Calculated properties

crystal  space group  functional  result
KCuBr2F  P21/m  r2SCAN+rVV10  hole mass (along b) 1.1 m_e; hole mass (at 2° from c) 14 m_e
trigonal TlPmGeCl6  P-31c  r2SCAN+rVV10  hole mass (in the ab plane) 1.3 m_e; hole mass (along c) 1.0 m_e
AgNb3O8  Ibam  DFT-r2SCAN  hole mass (along b) 2.3 m_e; hole mass (along c) 5.5 m_e; hole mass (along a) 7.1 m_e
monoclinic TlSrTaS4  P2_1/m  r2SCAN+rVV10  hole mass (along b) 0.54 m_e; hole mass (along [10−1]) 3.3 m_e; hole mass (at 13° from [101]) 8.3 m_e
hexagonal SrSe  P6_3/mmc  r2SCAN+rVV10  hole mass (in the ab plane) 0.73 m_e; hole mass (along c) 0.91 m_e
C10H13N3O  P-1  r2SCAN+rVV10  hole mass (normal to the ac plane) 6.3 m_e; hole mass (at 2° from a) 18 m_e
orthorhombic Ba2MnAlS5  Cmc2_1  r2SCAN+rVV10  hole mass (along a) 0.72 m_e; hole mass (along c) 30 m_e
monoclinic Ru2O5  C2/m  DFT-r2SCAN  hole mass (at 7° from a) 0.97 m_e; hole mass (along b) 1.5 m_e; hole mass (at 7° from the normal to the ab plane) 3.1 m_e
monoclinic Sr2PtSbO6  C2/m  DFT-r2SCAN  hole mass (along c) 1.6 m_e; hole mass (along b) 2.4 m_e; hole mass (normal to the bc plane) 24 m_e
monoclinic SbP4O12  P2_1  DFT-r2SCAN  hole mass (along b) 2.8 m_e; hole mass (at 2° from a) 6.5 m_e; hole mass (at 2° from the normal to the ab plane) 20 m_e
orthorhombic BaCuPuSe3  Cmcm  r2SCAN+rVV10  hole mass (along c) 0.37 m_e; hole mass (along a) 1.4 m_e
triclinic Li3V(PO4)2  P-1  r2SCAN+U  hole mass (at 4° from [1−10]) 14 m_e